First-principles data

PBEsol+SOC run on plutonium(III) fluoride (P63/mmc, #194) finished: max. atomic spin moment ms = 4.640 μ_B, largest orbital moment magnitude on any atom = 2.611 μ_B
HSE06 run on TiBi2CaO6 (R3, #146), pressure: 16 GPa finished: ΔV/V = -13.34 %
PET-OMat-S (machine-learned potential) run on FeTa2Si2 (P4/mbm, #127) (remark: without LO-TO splitting) finished: highest optical phonon frequency at Γ = 464 1/cm
HSEsol+SOC run on tetrabasic lead sulfate (Pb5SO8) finished: theoretical smallest direct gap = 3.147 eV